Calculated properties

## three-pulse thermal ALD process for TiN with TiF4 first, NH3 second and H2 third on N- and Ti-co-terminated TiN(100), doses: 10 Pa for 2 s then 100 Pa for 10 s then 100 Pa for 10 s, with 5 s purges
a mean-field microkinetic model on r2SCAN+rVV10//rev-vdW-DF2 (worse than guessing on published processes) results
remark: this model missed its lab check; the model lacks some of a nitride's states, so a lack of growth may be false; no growth of TiN; that may be false, as this functional puts deposition too far uphill
net N growth per cycle (100 °C): 0.00 atoms/nm²
net Ti growth per cycle (100 °C): 0.00 atoms/nm²
net N growth per cycle (200 °C): 0.00 atoms/nm²
net Ti growth per cycle (200 °C): 0.00 atoms/nm²
net N growth per cycle (300 °C): 0.00 atoms/nm²
net Ti growth per cycle (300 °C): 0.00 atoms/nm²